r²SCAN run on delta′-Ti2N (space group I41/amd) finished: linear thermal expansion coefficient αa at 300 K = 4.8 ppm/K, thermal expansion coefficient along the b axis at 300 K = 4.8 ppm/K, αc(300 K) = 5.6 ppm/K